r²SCAN predicts that Ta2HfW5 [Pmm2] has a density of 17.64 g/cm³, a mean distance to the nearest neighbour of 2.639 Å, a lattice constant a of 5.141 Å, a lattice constant b of 5.152 Å, a lattice constant c of 5.187 Å and a mean distance from the Hf site to its 14 nearest neighbours of 3.000 Å.
r²SCAN predicts that orthorhombic Ag2PdS2 [No. 36] has a density of 6.842 g/cm³, a mean distance to the nearest neighbour of 2.432 Å, a lattice constant a of 3.439 Å, a lattice constant b of 9.258 Å, a lattice constant c of 11.78 Å and a mean distance from the Ag site to its first shell of neighbours of 2.915 Å.